Calculations on an ordered alloy with Al on 1 of 16 Si sites in Si [Fd-3m] (neutral Si15Al cell of symmetry F-43m, in shear on (111) along [11-2], other stresses relaxed) with r2SCAN meta-GGA yield a strain normal to the plane (at 1.4% shear strain) of 0.0 %, a strain normal to the plane (at 3.5% shear strain) of -0.1 %, a strain normal to the plane (at 7% shear strain) of -0.2 %, a strain normal to the plane (at 10.5% shear strain) of -0.3 %, a strain normal to the plane (at 14% shear strain) of -0.3 % and a strain normal to the plane (at 17.5% shear strain) of -0.3 %. With r2SCAN meta-GGA, we obtain for an ordered alloy with Si on 1 of 8 Al sites in AlN [P63mc] (wurtzite structure, neutral Al7SiN8 cell of symmetry P3m1, in shear on (10-10) along [-12-10], other stresses relaxed) a strain normal to the plane (at 1.4% shear strain) of 0.0 %, a strain normal to the plane (at 3.5% shear strain) of 0.1 %, a strain normal to the plane (at 7% shear strain) of 0.5 %, a strain normal to the plane (at 10.5% shear strain) of 1.1 %, a strain normal to the plane (at 14% shear strain) of 1.8 % and a strain normal to the plane (at 17.5% shear strain) of 2.6 %.